{"compound": "SnGaIn", "space_group": "Fmmm", "method": "DFT-r2SCAN", "remark": "elastically unstable", "crystal density [g cm⁻³]": 6.95}
{"compound": "Rh2YGe2", "space_group": "I4/mmm", "method": "DFT-r2SCAN", "N(EF) [per eV per atom]": 0.48}
{"compound": "MgNiF4", "space_group": "Cmmm", "method": "r²SCAN+U", "formation energy per atom [eV per atom]": -3.1}
{"compound": "KZrS2", "space_group": "R-3m", "method": "DFT-r2SCAN", "absorption cross section per unit volume of a small sphere in water from 400 to 700 nm [μm²/μm³]": 5.5, "absorption cross section per unit volume of a small sphere in water from 700 to 1350 nm [μm²/μm³]": 23}
{"compound": "AgLuBaTeS2", "space_group": "P21/m", "method": "r²SCAN+rVV10", "energy above hull (E_hull) [meV per atom]": 33, "energy of cohesion [eV per atom]": 4.89, "crystal density [g cm⁻³]": 6.53, "ΔHf (incl. SOC) [eV per atom]": -1.778}
{"compound": "InCdRbP2", "space_group": "C2/m", "method": "r²SCAN+rVV10", "energy separation between the two highest valence bands [eV]": 0.08}
{"compound": "LaCo2GeN", "space_group": "Cmcm", "method": "DFT-r2SCAN", "shear modulus G [GPa]": 74.3, "Young's modulus (Y) [GPa]": 187, "Poisson's ratio": 0.26, "crystal density [g cm⁻³]": 7.73, "bulk modulus of elasticity [GPa]": 128, "A^U": 0.27}
{"compound": "SrCu2GaS4", "space_group": "I-42m", "method": "DFT-r2SCAN", "bulk modulus [GPa]": 67}